Calculated properties

We ran r2SCAN+rVV10 on the reaction O-Ti(C5H5)(NMe2)2* + H2O → O-Ti(C5H5)(NMe2)(OH)* + HNMe2 (co-reactant's ligand exchange; following O-H* + TiCp(NMe2)3 → O-Ti(C5H5)(NMe2)2* + HNMe2; the grafted Ti is bonded to one O of the surface) on α-cristobalite SiO2(101) slab with 4.9 single Si–OH groups per square nanometer of surface (1.63 nm² cell) and found that its lower bound on the transition state's imaginary frequency is 332 cm-1.

We ran r2SCAN+rVV10 on the etch step (*N)2Si(OH)2 + H2O(g) + H2O(g) → (*N)Si(OH)3 + *NH + H2O(g) (H2O breaking the Si-N back bond, with a second H2O as the proton's relay; once the site has reacted with 1 H2O) on β-Si3N4(10-10) surface with 4.5 NH2 groups and 4.5 NH groups per nm² (1.32 nm² cell) and found that its lower bound on the transition state's imaginary frequency is 625 cm-1.